Cs2IrOCl5 (001) (Cmcm) (slab thickness = 8.6 Å) was studied in HSE, where its E_vac − E_VBM equals 7.2 eV.
V_Cl^{0} in Cs2NbClI5 (I4mm) (36-atom host supercell, chemical potentials taken from the elemental phases) was studied in LDA (remark: doubtful: it includes the strain energy of another functional's geometry), where its energy of formation equals 2.8 eV.
Se_As in Al3N2As (I-4m2) (20% Se-doped, at a (001) biaxial strain of -0.75% (ordered structure's axes)) was studied in HSE, where its electronic DOS in a window of about ±0.4 eV centered on the Fermi energy equals 0.090 states/eV per atom.
Within HSE, Ba5SrSO5 (Cm) is found to have an average distance from O to its 6 nearest neighbors of 2.802 angstrom and an average distance from S to its 6 nearest neighbors of 3.047 angstrom.
Within PET-MAD-S 1.6 (machine-learned potential), Hf2Si (P-62m) is found to have a mean atomic volume of 19 Å³ per atom.
Within r²SCAN, a (110) film of Zr2TaFe (slab thickness of about 9 Å) (remark: doubtful) is found to have a net magnetic moment μ of 0.2 μ_B/atom.
As_Te (site 5 of 6) in a sheet of Bi2SbGaTe6 (1 out of 12) was studied in GGA-PBEsol (remark: doubtful), where its E_vac − E_F equals 5.0 eV.
Hf4TiV2N7 (R3m) was studied in PBEsol+DMFT (remark: not the ground state), where its largest screened d-shell local moment in the paramagnetic phase equals 1.788 μB and its largest equal-time local magnetic moment of any d shell equals 2.343 μB.
Hf2CSb (11-20) (R-3m) (slab thickness = 6.8 Å) was studied in SOGGA, where its E_vac − E_F equals 3.9 eV.
Er_Y in Y2HfP3 (P-3m1) (1 out of 8) was studied in GGA-PBEsol, where its energy of substitution equals 0.2 eV.
Within r²SCAN+rVV10, Se_O in Ba2LaRuO6 (R-3) (1 out of 18) (remark: not the ground state) is found to have a cell spin magnetic moment of 9 μB and a highest spin magnetic moment among all atomic sites of 1.781 μB.
MgTiRhPt (P-42m) was studied in AM05 (remark: doubtful: it includes the strain energy of another functional's geometry), where its formation energy from the elements equals -0.7 eV atom⁻¹.
Within HSE12, Bi_Se (site 2 of 2) in ordered Rb0.5K0.5LiSe (P4mm) (1 out of 8) (remark: doubtful: the run may have ended in a false, metastable or unconverged electronic or spin state) is found to have a calculated largest gap near E_F of 1.759 eV and a calculated HOMO-LUMO gap of 0.000 eV.
Within r²SCAN, Hf2Zr3TiFeSe2 (Cm) is found to have a mass density of 8.865 g cm⁻³, a mean nearest-neighbour distance of 2.681 angstrom, a length of lattice vector a of 7.464 angstrom, a cell length b of 12.90 angstrom, a c-axis length of 6.943 angstrom and a β (conventional cell) of 90.04 deg.
ordered Hg0.75Zn0.25S (P-43m) was studied in rMGGAC, where its calculated largest gap near E_F equals 1.097 eV and its calculated HOMO-LUMO gap equals 1.097 eV.
Mg3Se2Te (010) (Cc) (slab thickness = 6.5 Å) was studied in r²SCAN, where its conduction band minimum below the vacuum level equals 3.0 eV.
BaMgPdAl (11-20) (R3m) (slab thickness = 11.2 Å) was studied in HSE12s (remark: doubtful: it includes the strain energy of another functional's geometry), where its surface energy per unit area equals 0.7 J/m^2.
Within r²SCAN+SOC, PtSi2 (Pnnm) is found to have a mean atomic volume of 16 Å³ per atom.
NbSi2C3 (010) (Imm2) (slab thickness = 9.7 Å) was studied in HSEsol, where its E_vac − E_F equals 5.6 eV.
Within LDA+U, a neutral W-on-Cr antisite in inverse trirutile Cr2WO6 (P42/mnm) (36-atom cell) (remark: not the ground state) is found to have a cell spin magnetic moment of 21.95 μB and a highest spin magnetic moment among all atomic sites of 2.952 μB.
ordered Mg0.25Zn0.75O (I4/mmm) was studied in GGA-PBEsol, where its mean atomic volume equals 10 Å³ per atom.
Zr3TaPt2Ge4 (Cm) was studied in GGA-PBEsol (remark: doubtful: the cell and its end members may not have kept one structure), where its mixing energy relative to Zr2PtGe2 and Ta2PtGe2 in the C2/m structure equals 15.09 meV/atom.
Within r²SCAN, a neutral Zn vacancy in CaCu2Zn2 (I4/mmm) (25-atom cell, from the pure elements) is found to have an energy of formation of 1.0 eV.
Within r²SCAN, Te substituting for Be in zinc-blende BeS (F-43m) (1 in 27) is found to have an energy of substitution of 6.9 eV.